First-principles data

Q: What does r²SCAN give for La$_2$VAgN (space group P4/mmm)?
A: The average partial charge on lanthanum by Bader partitioning is 1.37 e, the average partial charge on vanadium by Bader partitioning is 0.43 e, the average partial charge on silver by Bader partitioning is -1.34 e and the average partial charge on nitrogen by Bader partitioning is -1.82 e.

Task: estimate the r²SCAN result for Sr$_5$AgO$_6$ (space group C2/m).
Answer: average partial charge on silver by Bader partitioning 0.72 e, average partial charge on strontium by Bader partitioning 1.54 e and average partial charge on oxygen by Bader partitioning -1.40 e

Q: What does r²SCAN give for Tb5DyN6 (space group C2/m)?
A: The average partial charge on terbium by Bader partitioning is 1.88 e, the average partial charge on dysprosium by Bader partitioning is 1.89 e and the average partial charge on nitrogen by Bader partitioning is -1.88 e.

Q: What does r²SCAN give for NbW$_4$Mo$_3$ (space group Pmmm)?
A: The average partial charge on niobium by Bader partitioning is 0.76 e, the average partial charge on tungsten by Bader partitioning is -0.22 e and the average partial charge on molybdenum by Bader partitioning is 0.05 e.

Task: estimate the r²SCAN result for La2AgAl (space group P4/mmm).
Answer: average partial charge on lanthanum by Bader partitioning 1.16 e, average partial charge on silver by Bader partitioning -1.12 e and average partial charge on aluminum by Bader partitioning -1.20 e

Q: What does r²SCAN give for InTi$_4$N$_2$S (space group P$\bar{6}$m2)?
A: The average partial charge on indium by Bader partitioning is -0.87 e, the average partial charge on titanium by Bader partitioning is 1.52 e, the average partial charge on nitrogen by Bader partitioning is -1.93 e and the average partial charge on sulfur by Bader partitioning is -1.34 e.

Task: estimate the r²SCAN result for Au4AlGe (space group C2/c).
Answer: average partial charge on gold by Bader partitioning -0.60 e, average partial charge on aluminum by Bader partitioning 1.91 e and average partial charge on germanium by Bader partitioning 0.51 e

Task: estimate the r²SCAN+rVV10 result for RbLiMgPo$_2$ (space group I$\bar{4}$m2).
Answer: average partial charge on rubidium by Bader partitioning 0.80 e, average partial charge on lithium by Bader partitioning 0.87 e, average partial charge on magnesium by Bader partitioning 1.56 e and average partial charge on polonium by Bader partitioning -1.61 e

Task: estimate the r²SCAN+rVV10 result for C$_{15}$H$_{13}$ClN$_2$S (space group P$\bar{1}$).
Answer: average partial charge on carbon by Bader partitioning 0.12 e, average partial charge on hydrogen by Bader partitioning 0.07 e, average partial charge on nitrogen by Bader partitioning -1.30 e, average partial charge on sulfur by Bader partitioning 0.13 e and average partial charge on chlorine by Bader partitioning -0.27 e

Task: estimate the r²SCAN result for MgFe$_5$ (space group F$\bar{4}$3m).
Answer: average partial charge on magnesium by Bader partitioning 1.59 e and average partial charge on iron by Bader partitioning -0.32 e

Task: estimate the r²SCAN result for K3TeF7 (space group Cm).
Answer: average partial charge on potassium by Bader partitioning 0.90 e, average partial charge on tellurium by Bader partitioning 2.75 e and average partial charge on fluorine by Bader partitioning -0.78 e

Task: estimate the r²SCAN result for SrW2Si2C (space group P4/mmm).
Answer: average partial charge on strontium by Bader partitioning 1.36 e, average partial charge on tungsten by Bader partitioning 0.71 e, average partial charge on silicon by Bader partitioning -0.60 e and average partial charge on carbon by Bader partitioning -1.59 e